Calculated properties

crystal & space group & case & functional & remark & result \\
\hline
LaZr₂Ir₂ & I4/mmm, tetragonal & - & PET-MAD-S 1.6 (machine-learned potential) & - & elastic constant C44 4.35 GPa; Poisson's ratio (Hill average) 0.422; longitudinal speed of sound in a polycrystal 3.687 km/s; transverse speed of sound in a polycrystal 1.356 km/s; elastic Debye temperature 161.7 K \\
TiVCo₂As₂ & P4̄m2, tetragonal & - & DFT (PBEsol) & - & magnetic moment 0.2 μB/atom \\
CoPdPt2N & P4/mmm & - & PBEsol+DMFT & - & largest lasting moment of a d shell in the paramagnet 1.342 μB; largest instantaneous moment of a d shell 1.750 μB; mass enhancement of the quasiparticles 2.327 \\
TaMo3 & Immm & - & EAM (force field) & - & volume 16 Å³/atom \\
delta-Pd₂Al₃ & - & - & MACE-MPA-0 (machine-learned potential) & - & formation energy -0.8 eV/atom \\
Hf₂CrN₃ & Immm, orthorhombic & +1.5% biaxial strain in the (001) plane & OFR2 & - & magnetic moment 0.4 μB/atom \\
KInCl₄ & I4̄, tetragonal & - & AK13 & - & theoretical band gap 5.2 eV \\
TiPdCuAu & I4̄m2, tetragonal & - & PBEsol+SOC & - & theoretical band gap 0.0 eV \\
W₂IrRu & Cmmm, orthorhombic & - & HSE06 hybrid DFT & doubtful: it includes the strain energy of another functional's geometry & formation energy -0.1 eV/atom \\
Hf₃TiPd₂ & P4mm, tetragonal & -1.6% biaxial strain in the (001) plane & DFT-LDA & - & density of states within about 0.2 eV of the Fermi level 0.675 states/eV per atom; energy relative to the unstrained cell 3.453 meV/atom; mean in-plane stress, positive in tension -1.871 GPa \\
RaSrPd₂O₆ & P3m1, trigonal & - & r2SCAN meta-GGA & - & volume 15 Å³/atom \\
ZrTa₅Pt₂ & P4̄m2, tetragonal & on the lattice of TiTa5Pt2 & DFT (PBEsol) & - & resistivity at 300 K 96 μΩ cm \\